Relaxed structures from a DFT study of interstitial C near the interface of SiO2 on 4H-SiC(1-100)

They can include metastable forms and reference structures, such as a clean host or a free molecule. Learned potentials proposed many of the starting structures, and made any amorphous part.

A periodic cell (C81H4O69Si112, charge +2), relaxed in r2SCAN:
266
Lattice="12.3112 0 0 0 10.0772 0 -0.1149 0.7693 25.09" pbc="T T T"
C 4.661 7.206 0.139
Si 4.547 5.292 0.156
C 1.534 7.229 0.237
H 3.079 10.07 0.169
Si 1.52 5.341 0.331
C 7.771 7.185 0.347
Si 10.811 5.216 0.385
Si 7.721 5.281 0.41
C 10.76 7.109 0.404
C 6.119 4.599 1.02
Si 6.132 2.706 1.139
Si 3.058 2.812 1.138
Si 3.096 7.802 1.133
Si 6.156 7.819 1.14
Si 0.027 2.696 1.171
C 0.033 4.588 1.188
C 9.241 4.601 1.207
C 3.076 4.707 1.182
Si 0.019 7.821 1.189
C 3.088 9.669 1.192
C 6.201 9.694 1.159
C 9.238 9.727 1.193
C 12.277 9.691 1.192
Si 9.236 2.746 1.269
Si 9.268 7.845 1.29
Si 4.625 0.244 2.035
C 1.564 2.127 2.042
C 4.589 2.141 2.008
Si 1.543 0.235 2.052
Si 7.699 0.236 2.107
Si 10.776 0.241 2.118
C 7.67 2.131 2.07
C 10.791 2.132 2.089
Si 6.135 5.252 2.91
C 0.004 7.146 2.94
C 6.164 7.148 2.895
C 3.089 7.173 2.915
Si 0.012 5.246 2.973
Si 3.081 5.286 2.956
Si 9.239 5.265 2.995
C 9.244 7.157 2.998
Si 1.548 2.742 3.834
Si 4.603 2.739 3.814
Si 7.683 2.741 3.848
C 1.549 4.632 3.846
C 4.616 4.628 3.809
C 7.678 4.632 3.813
C 10.777 4.63 3.848
Si 1.547 7.784 3.833
Si 4.62 7.788 3.816
C 1.536 9.671 3.823
C 4.627 9.676 3.808
Si 10.783 2.742 3.864
Si 7.688 7.778 3.851
Si 10.793 7.779 3.871
C 7.698 9.663 3.852
C 10.774 9.664 3.862
Si 0.008 0.22 4.739
Si 3.079 0.217 4.713
Si 6.152 0.221 4.724
Si 9.236 0.218 4.749
C 0.008 2.116 4.723
C 3.078 2.112 4.706
C 6.144 2.114 4.697
C 9.232 2.115 4.722
Si 1.537 5.257 5.631
Si 4.615 5.256 5.601
Si 7.684 5.258 5.613
Si 10.773 5.258 5.631
C 7.692 7.148 5.606
C 10.78 7.148 5.626
C 1.539 7.151 5.607
C 4.619 7.152 5.585
Si -0.005 2.734 6.504
Si 3.071 2.731 6.486
Si 6.151 2.73 6.476
Si 9.234 2.734 6.508
C -0.009 4.623 6.512
C 3.081 4.621 6.499
C 6.146 4.617 6.474
C 9.231 4.623 6.492
Si 0.002 7.772 6.519
Si 3.08 7.769 6.497
Si 6.155 7.773 6.49
Si 9.236 7.773 6.506
C -0.001 9.658 6.504
C 3.074 9.657 6.484
C 6.157 9.659 6.485
C 9.238 9.66 6.508
C 4.615 2.101 7.335
C 1.526 2.103 7.366
C 7.689 2.105 7.363
C 10.774 2.113 7.401
Si 1.534 10.287 7.387
Si 4.615 10.284 7.366
Si 7.695 10.289 7.383
Si 10.776 10.292 7.405
C 6.164 7.136 8.247
Si -0.023 5.247 8.301
Si 3.079 5.242 8.293
Si 6.145 5.245 8.251
Si 9.229 5.249 8.28
C -0.01 7.139 8.294
C 3.08 7.136 8.274
C 9.234 7.142 8.27
Si 1.513 2.715 9.139
Si 4.617 2.721 9.094
Si 7.684 2.725 9.14
C 7.677 4.611 9.111
Si 4.64 7.748 9.146
C 4.619 9.632 9.126
C 7.7 9.651 9.149
Si 10.77 2.731 9.197
C 1.518 4.604 9.155
C 4.63 4.609 9.175
C 10.747 4.622 9.219
Si 1.536 7.761 9.168
Si 7.696 7.766 9.15
Si 10.756 7.767 9.185
C 1.525 9.647 9.16
C 10.774 9.656 9.176
C 3.078 2.062 9.922
C 6.129 2.082 9.975
C 9.215 2.097 10.034
Si 3.085 10.242 10.014
Si 6.149 10.276 10.007
C 0.005 2.109 10.105
Si -0.006 10.283 10.083
Si 9.235 10.292 10.054
Si 1.511 5.246 10.921
Si 7.664 5.245 10.863
C 1.538 7.136 10.945
C 4.678 7.12 10.922
C 7.7 7.144 10.922
Si 4.667 5.227 10.991
Si 10.733 5.269 11.03
C 10.736 7.16 10.982
Si 3.057 2.71 11.622
Si 6.082 2.675 11.735
Si 9.222 2.694 11.814
C 3.057 4.596 11.757
C 9.133 4.573 11.805
Si 3.132 7.706 11.781
Si -0.017 7.766 11.818
Si 6.186 7.801 11.805
Si 9.202 7.824 11.845
C 3.094 9.577 11.792
C 6.153 9.676 11.774
C 9.237 9.701 11.84
Si 0 2.763 11.918
C 6.221 4.551 11.873
C -0.018 4.654 11.908
C -0.009 9.631 11.875
C 1.62 2.061 12.636
C 4.526 2.093 12.62
C 7.618 2.106 12.658
C 10.755 2.096 12.715
Si 1.578 10.238 12.658
Si 4.605 10.277 12.665
Si 7.665 10.313 12.695
Si 10.778 10.304 12.782
O 8.696 4.932 13.185
O 3.317 6.931 13.234
O 12.224 7.089 13.318
O 6.393 7.431 13.418
Si 7.149 4.436 13.543
Si 3.011 5.343 13.462
O 9.014 7.528 13.465
Si 0.105 5.487 13.587
H 10.696 2.48 13.742
O 2.107 2.528 13.946
O 7.309 2.824 13.909
Si 3.748 2.769 14.147
H 4.636 9.808 14.068
O 1.579 5.271 14.2
O 7.625 9.645 14.195
O 1.709 9.732 14.186
Si 7.674 8.009 14.268
O 3.995 4.397 14.365
O 10.835 9.855 14.365
O 11.405 4.941 14.721
O 6.608 5.073 14.901
O 4.108 2.063 15.535
Si 1.746 9.005 15.609
O 2.796 7.768 15.688
O 7.662 7.594 15.831
O 0.242 8.492 15.926
Si 11.179 9.349 15.86
Si 11.272 4.546 16.27
O 10.947 2.964 16.434
Si 6 5.123 16.386
O 5.015 6.406 16.49
O 9.969 8.506 16.486
O 2.231 10.123 16.691
O 9.983 5.326 16.837
Si 3.913 7.516 16.832
O 11.403 10.559 16.906
Si 4.075 2.809 16.966
O 5.347 3.779 17.007
Si 8.53 8.155 17.09
O 2.818 3.801 17.204
O 0.31 4.831 17.152
O 4.537 8.999 17.211
O 7.272 5.2 17.357
Si 11.583 1.93 17.504
O 7.72 9.418 17.745
Si 3.465 10.142 17.736
O 0.802 2.335 17.822
Si 1.377 3.853 17.906
Si 8.756 5.426 17.856
O 4.081 1.544 17.995
O 3.078 7.061 18.163
O 8.721 7.012 18.267
O 10.848 2.073 18.954
O 8.945 4.244 18.995
O 2.908 9.572 19.163
Si 7.914 9.996 19.236
O 7.795 1.571 19.322
O 1.56 4.283 19.458
Si 3.051 7.991 19.482
O 9.454 9.602 19.545
Si 8.426 2.97 19.866
O 4.517 7.796 20.149
O 6.848 9.223 20.256
O 1.855 7.499 20.408
O 11.506 8.055 20.457
Si 11.035 2.101 20.567
O 7.121 3.755 20.642
O 6.667 6.56 20.749
Si 10.475 9.269 20.737
Si 5.881 8.087 20.886
O 9.546 2.671 21.004
Si 0.991 4.27 20.966
O -0.091 3.05 21.116
O 11.243 10.652 21.099
O 0.203 5.677 21.232
Si 0.457 7.278 21.158
Si 6.962 5.147 21.302
O 9.388 8.787 21.87
O 2.278 4.07 21.986
O 5.538 8.202 22.455
O 0.595 7.935 22.615
O 7.06 4.997 22.937
O 8.68 6.448 22.887
O 2.993 8.947 23.08
Si 9.171 8.117 23.267
Si 2.698 4.502 23.499
C 7.845 5.8 23.605
Si 1.454 8.825 23.64
Si 4.542 8.889 23.577
O 4.09 5.41 23.72
O 0.817 10.344 23.677
O 5.106 10.431 23.653
O 7.715 1.021 23.847
O 10.533 0.934 23.888
O 1.465 5.473 23.918
H 10.707 5.593 24.049
O 10.543 8.221 24.064
O 7.832 8.504 24.074
Si 6.222 1.128 24.545
Si 12.037 1.089 24.566
Si 9.124 1.302 24.622
O 2.86 3.276 24.58
O 5.968 2.739 24.737
O -0.056 2.71 24.768
O 9.136 2.931 24.827

A periodic cell (C81H4O69Si112, charge +2), relaxed in r2SCAN:
266
Lattice="12.3112 0 0 0 10.0772 0 -0.1149 0.7693 25.09" pbc="T T T"
Si 4.395 5.295 0.038
C 4.629 7.167 0.138
C 1.509 7.181 0.222
H 3.057 10.038 0.153
Si 1.455 5.294 0.318
C 7.771 7.136 0.316
C 6.063 4.398 0.382
Si 10.787 5.155 0.385
C 10.728 7.04 0.354
Si 7.819 5.298 0.499
Si 6.099 2.584 1.035
Si 3.031 2.789 1.099
Si 3.067 7.774 1.113
Si 6.149 7.761 1.102
Si 0.008 2.659 1.165
C 0.002 4.548 1.217
C 3.042 4.68 1.174
Si 9.262 7.817 1.243
Si 12.296 7.775 1.152
C 3.067 9.641 1.178
C 6.185 9.63 1.16
C 9.23 9.693 1.196
C 12.263 9.65 1.187
Si 9.222 2.679 1.254
C 9.249 4.531 1.275
Si 1.524 0.203 2.04
Si 4.609 0.206 2.01
C 1.553 2.098 2.029
C 4.575 2.126 1.974
C 7.63 2.113 2.047
Si 7.683 0.196 2.09
Si 10.767 0.204 2.112
C 10.775 2.091 2.089
Si 3.061 5.278 2.935
C -0.013 7.121 2.926
C 6.164 7.142 2.907
C 3.075 7.159 2.906
Si 0 5.223 2.978
Si 9.262 5.245 3.019
C 9.236 7.135 2.979
Si 6.162 5.349 3.219
Si 1.54 2.723 3.82
Si 4.602 2.705 3.793
Si 7.665 2.702 3.837
C 1.549 4.615 3.845
C 4.61 4.606 3.793
C 7.694 4.605 3.844
Si 1.526 7.767 3.824
Si 4.586 7.789 3.816
C 1.525 9.652 3.818
C 4.616 9.667 3.798
C 7.69 9.654 3.849
Si 10.775 2.718 3.858
C 10.779 4.607 3.875
Si 7.713 7.78 3.855
Si 10.787 7.759 3.863
C 10.766 9.642 3.863
Si -0.001 0.203 4.738
Si 3.064 0.203 4.707
Si 6.142 0.203 4.723
Si 9.234 0.203 4.748
C 0.003 2.099 4.718
C 3.075 2.1 4.692
C 6.132 2.097 4.693
C 9.219 2.1 4.715
Si 1.528 5.245 5.63
Si 10.777 5.246 5.645
Si 4.601 5.252 5.636
C 1.53 7.138 5.603
C 4.611 7.143 5.583
C 7.69 7.139 5.61
C 10.772 7.135 5.624
Si 7.695 5.254 5.668
Si -0.01 2.723 6.502
Si 3.065 2.715 6.482
Si 6.142 2.716 6.48
Si 9.228 2.718 6.51
C -0.01 4.611 6.518
C 3.071 4.607 6.499
C 6.139 4.609 6.481
C 9.235 4.609 6.508
Si -0.007 7.762 6.522
Si 3.066 7.763 6.501
Si 6.149 7.769 6.497
Si 9.237 7.767 6.517
C -0.008 9.648 6.503
C 3.067 9.649 6.479
C 6.148 9.651 6.483
C 9.232 9.652 6.508
C 4.608 2.093 7.334
C 1.522 2.094 7.362
C 7.681 2.097 7.361
C 10.77 2.104 7.399
Si 1.527 10.278 7.389
Si 4.605 10.276 7.37
Si 7.689 10.28 7.387
Si 10.772 10.283 7.409
C 6.158 7.132 8.25
Si -0.026 5.242 8.308
Si 3.072 5.239 8.304
Si 6.137 5.241 8.268
Si 9.228 5.245 8.299
C -0.018 7.134 8.296
C 3.075 7.131 8.274
C 9.229 7.136 8.277
Si 1.508 2.71 9.143
Si 4.61 2.717 9.1
Si 7.678 2.722 9.145
C 7.672 4.609 9.115
C 4.612 9.63 9.126
C 7.693 9.648 9.148
Si 10.767 2.727 9.202
C 1.513 4.6 9.157
C 4.623 4.606 9.178
C 10.746 4.618 9.224
Si 4.634 7.747 9.156
Si 1.53 7.758 9.172
Si 7.691 7.764 9.165
Si 10.75 7.764 9.198
C 1.52 9.643 9.158
C 10.77 9.652 9.176
C 3.071 2.059 9.923
C 6.124 2.083 9.973
C 9.211 2.095 10.032
Si 3.077 10.24 10.022
Si 6.143 10.277 10.011
C 0.001 2.107 10.107
Si -0.009 10.282 10.088
Si 9.229 10.288 10.056
Si 1.505 5.245 10.931
Si 7.658 5.247 10.872
C 1.534 7.136 10.942
C 4.675 7.123 10.93
C 7.693 7.144 10.936
Si 4.661 5.23 11.003
Si 10.732 5.269 11.039
C 10.727 7.161 10.994
Si 3.052 2.71 11.628
Si 6.078 2.683 11.738
Si 9.221 2.696 11.816
C 3.051 4.597 11.757
C 9.132 4.574 11.801
Si 3.125 7.708 11.788
Si -0.019 7.771 11.822
Si 6.183 7.809 11.831
C 3.088 9.578 11.796
C 6.148 9.682 11.772
C 9.229 9.703 11.835
Si -0.002 2.763 11.931
C 6.216 4.558 11.875
C -0.023 4.655 11.917
Si 9.19 7.827 11.873
C -0.01 9.634 11.871
C 1.62 2.059 12.646
C 4.525 2.095 12.612
C 7.615 2.119 12.65
C 10.751 2.094 12.719
Si 1.573 10.234 12.677
Si 4.601 10.282 12.669
Si 7.66 10.329 12.69
Si 10.771 10.298 12.781
O 8.697 4.946 13.173
O 3.307 6.932 13.235
O 12.238 7.098 13.317
O 6.389 7.472 13.447
Si 3.005 5.344 13.469
O 8.988 7.552 13.495
Si 7.153 4.451 13.555
Si 0.096 5.497 13.604
H 10.688 2.477 13.748
O 2.119 2.529 13.95
O 7.31 2.835 13.902
Si 3.761 2.774 14.15
H 4.633 9.814 14.07
O 1.574 5.262 14.201
O 1.701 9.716 14.197
O 7.618 9.695 14.194
O 4.008 4.402 14.346
Si 7.662 8.062 14.319
O 10.815 9.803 14.335
O 11.379 4.99 14.73
O 6.629 5.11 14.899
O 4.159 2.072 15.522
Si 1.735 8.996 15.636
O 2.787 7.757 15.701
O 7.648 7.735 15.899
O 0.222 8.486 15.931
Si 11.179 9.381 15.858
Si 11.278 4.647 16.305
Si 6.049 5.155 16.407
O 10.928 3.076 16.489
O 5.026 6.413 16.483
O 9.945 8.649 16.564
O 2.232 10.118 16.704
O 11.506 0.594 16.751
Si 3.926 7.524 16.838
O 10.042 5.48 16.905
Si 4.133 2.834 16.953
O 5.421 3.783 16.99
O 2.89 3.859 17.126
O 0.375 4.92 17.095
Si 8.502 8.302 17.186
O 4.549 9.017 17.173
O 7.336 5.269 17.336
Si 11.638 1.994 17.462
O 0.862 2.42 17.722
Si 3.488 10.155 17.733
Si 1.446 3.928 17.823
Si 8.79 5.522 17.919
O 7.727 9.586 17.855
O 4.091 1.567 17.974
O 3.106 7.084 18.177
O 8.699 7.119 18.314
O 10.965 1.995 18.928
O 9.007 4.308 19.003
O 2.969 9.591 19.17
O 1.646 4.348 19.374
Si 7.912 10.185 19.367
Si 3.13 8.009 19.505
O 7.813 1.769 19.56
O 9.455 9.739 19.621
Si 8.525 3.182 20.09
O 4.612 7.815 20.115
O 6.835 9.377 20.342
O 1.907 7.551 20.431
O 11.516 8.076 20.416
Si 11.157 2.061 20.53
Si 10.49 9.295 20.768
Si 1.035 4.289 20.859
O 6.857 6.72 20.871
Si 5.972 8.103 20.898
O 9.758 2.715 21.035
O 0.058 3.008 21.016
O 7.634 4.144 21.102
O 0.23 5.683 21.131
Si 0.468 7.289 21.096
O 11.348 10.633 21.123
Si 7.557 5.597 21.767
O 2.271 4.079 21.928
O 9.433 8.813 21.908
O 8.844 6.28 22.503
O 5.493 8.204 22.452
O 0.563 7.88 22.598
O 6.474 5.172 23.059
Si 9.152 7.799 23.093
O 2.95 8.901 23.083
Si 2.583 4.49 23.443
Si 4.499 8.839 23.541
O 3.841 5.546 23.628
Si 1.413 8.775 23.613
O 0.806 10.303 23.683
O 5.038 10.38 23.67
O 7.714 0.847 23.854
O 10.529 0.867 23.896
O 1.294 5.348 23.945
O 10.474 8.043 24.012
O 7.823 8.207 23.982
H 10.638 5.455 24.081
C 6.748 5.313 24.281
Si 6.218 0.995 24.511
O 2.868 3.285 24.542
Si 12.024 1.048 24.556
Si 9.114 1.218 24.602
O 5.963 2.593 24.676
O -0.073 2.67 24.77
O 9.086 2.849 24.822

A periodic cell (C81H4O69Si112, charge +2), relaxed in r2SCAN:
266
Lattice="12.3112 0 0 0 10.0772 0 -0.1149 0.7693 25.09" pbc="T T T"
C 4.637 7.214 0.147
Si 4.516 5.32 0.18
C 1.515 7.206 0.231
H 3.058 10.056 0.169
Si 1.494 5.322 0.33
C 7.736 7.135 0.316
Si 10.788 5.169 0.364
C 10.718 7.052 0.352
Si 7.688 5.293 0.6
C 6.091 4.566 1.002
Si 3.045 2.801 1.134
Si 3.069 7.794 1.132
Si 6.135 7.809 1.133
Si 12.293 7.791 1.149
Si 0.008 2.669 1.162
Si 6.121 2.672 1.153
C 9.212 4.549 1.19
C 0.009 4.56 1.186
C 3.055 4.698 1.19
C 3.065 9.657 1.194
C 6.185 9.68 1.169
C 9.215 9.689 1.193
C 12.256 9.664 1.188
Si 9.213 2.69 1.258
Si 9.248 7.811 1.253
Si 1.52 0.216 2.048
Si 4.603 0.226 2.037
C 1.549 2.11 2.033
C 4.572 2.123 2.009
Si 7.684 0.208 2.113
Si 10.757 0.21 2.112
C 7.654 2.106 2.081
C 10.772 2.103 2.084
C 6.15 7.138 2.897
C 12.29 7.128 2.918
C 3.071 7.163 2.915
Si -0.005 5.229 2.963
Si 3.058 5.277 2.959
Si 6.121 5.254 2.957
Si 9.226 5.25 3.01
C 9.224 7.137 2.981
Si 1.532 2.728 3.828
Si 4.588 2.721 3.816
C 1.531 4.62 3.845
C 4.597 4.613 3.81
C 7.666 4.615 3.821
C 10.763 4.608 3.842
Si 1.523 7.771 3.823
Si 4.6 7.779 3.819
C 1.518 9.657 3.82
C 4.611 9.664 3.81
Si 7.671 2.719 3.855
Si 10.768 2.718 3.858
Si 7.678 7.766 3.851
Si 10.776 7.762 3.86
C 7.684 9.647 3.858
C 10.757 9.646 3.86
Si -0.008 0.206 4.738
Si 3.061 0.205 4.713
Si 6.138 0.208 4.727
C -0.006 2.102 4.719
C 3.061 2.101 4.703
C 6.129 2.102 4.7
C 9.22 2.101 4.725
Si 9.224 0.203 4.752
Si 1.523 5.248 5.63
Si 4.604 5.249 5.609
Si 7.676 5.249 5.625
Si 10.761 5.248 5.631
C 1.524 7.141 5.601
C 4.608 7.143 5.586
C 7.683 7.138 5.607
C 10.767 7.136 5.619
Si -0.016 2.725 6.502
Si 3.059 2.722 6.486
Si 6.139 2.722 6.48
Si 9.226 2.724 6.512
C -0.021 4.614 6.509
C 3.069 4.613 6.497
C 6.135 4.61 6.476
C 9.222 4.614 6.494
Si -0.011 7.763 6.518
Si 3.067 7.762 6.497
Si 6.145 7.766 6.494
Si 9.227 7.765 6.509
C -0.013 9.65 6.502
C 3.062 9.649 6.482
C 6.146 9.651 6.487
C 9.228 9.651 6.509
C 4.604 2.095 7.335
C 1.516 2.096 7.364
C 7.679 2.098 7.363
C 10.766 2.106 7.402
Si 1.524 10.28 7.387
Si 4.603 10.278 7.368
Si 7.686 10.282 7.386
Si 10.767 10.284 7.407
C 6.159 7.133 8.25
Si -0.03 5.243 8.3
Si 3.072 5.239 8.294
Si 6.138 5.242 8.255
Si 9.224 5.245 8.285
C -0.019 7.135 8.293
C 3.075 7.133 8.274
C 9.228 7.137 8.274
Si 1.506 2.712 9.141
Si 4.61 2.72 9.097
Si 7.678 2.724 9.142
C 7.671 4.61 9.111
C 4.613 9.631 9.126
C 7.694 9.649 9.15
Si 10.767 2.728 9.201
C 1.512 4.602 9.152
C 4.625 4.608 9.174
C 10.743 4.619 9.219
Si 4.636 7.748 9.151
Si 1.53 7.759 9.168
Si 7.691 7.764 9.16
Si 10.749 7.764 9.192
C 1.52 9.644 9.157
C 10.77 9.653 9.176
C 3.071 2.062 9.923
C 6.124 2.085 9.974
C 9.211 2.096 10.033
Si 3.079 10.242 10.016
Si 6.143 10.278 10.009
C 0.002 2.108 10.109
Si -0.008 10.282 10.084
Si 9.23 10.29 10.053
Si 1.51 5.246 10.921
Si 7.663 5.248 10.865
C 1.537 7.137 10.942
C 4.68 7.125 10.928
C 7.697 7.146 10.935
Si 4.667 5.232 10.993
Si 10.736 5.27 11.031
C 10.731 7.162 10.991
Si 3.056 2.712 11.626
Si 6.082 2.687 11.735
Si 9.224 2.699 11.813
C 3.057 4.6 11.753
C 9.137 4.576 11.797
Si 3.13 7.712 11.782
Si -0.016 7.769 11.821
Si 6.188 7.811 11.829
C 3.093 9.582 11.791
C 6.152 9.685 11.773
C 9.233 9.705 11.835
Si 0.003 2.763 11.928
C 6.221 4.562 11.874
C -0.016 4.654 11.908
Si 9.196 7.829 11.866
C -0.005 9.633 11.87
C 1.626 2.061 12.65
C 4.53 2.099 12.613
C 7.619 2.124 12.652
C 10.754 2.095 12.718
Si 1.58 10.235 12.668
Si 4.604 10.285 12.665
Si 7.664 10.334 12.687
Si 10.778 10.3 12.773
O 8.706 4.949 13.171
O 3.318 6.941 13.234
O 12.233 7.089 13.317
Si 7.161 4.457 13.547
Si 3.021 5.351 13.458
O 6.399 7.476 13.45
O 9.002 7.555 13.492
Si 0.115 5.487 13.588
H 10.692 2.479 13.746
O 7.315 2.842 13.905
O 2.127 2.527 13.956
Si 3.769 2.783 14.146
H 4.632 9.819 14.068
O 1.592 5.271 14.194
O 1.718 9.704 14.186
O 7.628 9.7 14.195
O 4.02 4.411 14.345
Si 7.678 8.068 14.31
O 10.836 9.804 14.331
O 11.43 4.934 14.725
O 6.648 5.121 14.9
O 4.173 2.096 15.528
Si 1.769 8.998 15.625
O 2.826 7.763 15.716
Si 11.22 9.4 15.848
O 7.687 7.744 15.896
O 0.256 8.494 15.94
Si 11.337 4.66 16.308
Si 6.091 5.161 16.412
O 5.075 6.425 16.524
O 10.95 3.11 16.58
O 9.987 8.688 16.58
O 11.563 0.626 16.721
O 2.268 10.137 16.678
O 10.107 5.553 16.838
Si 3.962 7.532 16.854
Si 4.167 2.853 16.957
O 5.467 3.789 17.005
O 0.424 4.942 17.117
O 2.945 3.898 17.163
Si 8.542 8.321 17.17
O 4.576 9.028 17.2
O 7.396 5.254 17.332
Si 11.706 1.999 17.48
O 0.927 2.439 17.72
Si 3.505 10.175 17.724
Si 1.496 3.951 17.848
O 7.766 9.605 17.847
Si 8.864 5.549 17.855
O 4.119 1.581 17.977
O 3.138 7.092 18.196
O 8.74 7.131 18.298
O 9.164 4.312 18.906
O 11.082 1.929 18.972
O 2.944 9.616 19.152
Si 7.956 10.223 19.342
O 1.687 4.343 19.411
O 7.91 1.818 19.507
Si 3.12 8.042 19.504
O 9.476 9.745 19.645
Si 8.688 3.199 19.989
O 4.603 7.891 20.138
O 6.832 9.489 20.324
O 1.91 7.559 20.432
O 11.521 8.043 20.439
Si 11.252 2.026 20.575
O 6.874 6.842 20.793
Si 10.489 9.254 20.793
Si 1.112 4.279 20.912
Si 5.959 8.233 20.894
O 9.856 2.751 21.011
O 7.806 4.258 20.964
O 0.164 2.962 21.076
Si 0.487 7.277 21.126
O 0.276 5.662 21.175
O 11.336 10.593 21.191
Si 7.537 5.676 21.628
O 9.378 8.67 21.851
O 2.383 4.129 21.963
O 5.294 3.689 22.138
C 5.956 4.581 22.278
O 5.52 8.296 22.456
O 0.58 7.898 22.611
O 8.55 6.254 22.738
O 2.967 8.94 23.086
Si 9.062 7.828 23.152
Si 2.7 4.518 23.498
Si 1.43 8.799 23.629
Si 4.513 8.912 23.574
O 4.069 5.464 23.748
O 0.799 10.318 23.682
O 5.032 10.469 23.697
O 7.684 0.943 23.854
O 10.514 0.865 23.898
O 1.441 5.444 23.922
O 10.421 8.036 24.001
O 7.78 8.34 24.022
H 10.667 5.486 24.051
Si 6.203 1.108 24.554
Si 12.015 1.059 24.561
Si 9.102 1.235 24.613
O 2.881 3.285 24.571
O 5.988 2.73 24.744
O -0.078 2.681 24.762
O 9.105 2.864 24.826
